Calculated properties

DFT (r2SCAN) gives an O vacancy near the interface of SiO2 on the polar faces of 4H-SiC (0.7 Å into the amorphous SiO2 from interface 2, the C face, (000-1), of 4H-SiC against SiO2) (remark: one site in one model; shallow levels aren't counted) a stable charge across the gap of 4H-SiC of 0.00 e.